r²SCAN+rVV10 predicts that antiferroelectric PbZrO₃(001) (distorted by relaxation) on top of hexagonal WN(101̄2) (remark: it rests on a soft mode; an idealized interface; this method failed its lab check) has an inverse interface capacitance with relaxed ions of 0.2 m²/F and an added equivalent oxide thickness with relaxed ions of 0.1 Å.
r²SCAN+rVV10 predicts that cubic ZnGa₂O₄(100) on top of face-centered cubic Pd(100) (remark: an idealized interface; this method failed its lab check) has an inverse interface capacitance with relaxed ions of -0.4 m²/F and an added equivalent oxide thickness with relaxed ions of -0.2 Å.
r²SCAN+rVV10 gives P63/m Si3N4(0001) on Fm-3m NiSi2(111) (remark: an idealized interface; this method failed its lab check) an inverse interface capacitance with relaxed ions of 1.0 m²/F and an added equivalent oxide thickness with relaxed ions of 0.3 Å.
r²SCAN+rVV10 predicts that trigonal Ca(OH)₂(0001) on top of single-layer WS₂ (remark: an idealized interface; this method failed its lab check) has an inverse interface capacitance with relaxed ions of 9.0 m²/F and an added equivalent oxide thickness with relaxed ions of 3.1 Å.